Computed values

At the r2SCAN+rVV10 shifted to the HSE06 gap level, C22H18CoN2O10 [P-1, #2] shows a n∞ of 1.83, an electronic dielectric constant of 3.36, an optical constant n at 589 nm of 1.90, a long-wavelength birefringence of 0.471, a Δn at 589 nm of 0.580 and an Abbe's number of 13. According to r²SCAN, Ag2CuIn [I-4m2, #119] has an Ag–Ag nearest-neighbor distance of 2.85 Å, a nearest-neighbour Ag–Cu distance of 2.85 Å and a nearest-neighbour Ag–In distance of 2.85 Å. According to r²SCAN, Y3MgRhIr2Zn2 [Amm2, #38] has an yttrium 4d occupation number per atom of 2.2, a centroid of the occupied Y 4d PDOS (EF = 0) of -2.72 eV, a rhodium 4d occupation number per atom of 8.8, a centroid of the occupied Rh 4d PDOS (EF = 0) of -2.32 eV, an iridium 5d occupation number per atom of 8.3 and a centroid of the occupied Ir 5d PDOS (EF = 0) of -2.50 eV. According to r²SCAN, Pu2RuPt3Si4 [P-4m2] has a platinum 5d occupation number per atom of 8.8, a centroid of the occupied Pt 5d PDOS (EF = 0) of -4.73 eV, a silicon 3p occupation number per atom of 2.7 and a centroid of the occupied Si 3p PDOS (EF = 0) of -4.14 eV.